Simulation summary

ilmenite-type ZnGeO3 [R-3] by DFT-HSE06 => calculated minimum vertical gap between the valence and conduction bands 4.64 eV, calculated SOC-corrected band gap 4.45 eV, D_calc 6.25 g cm⁻³, E_compound − E_competing phases 37 meV/atom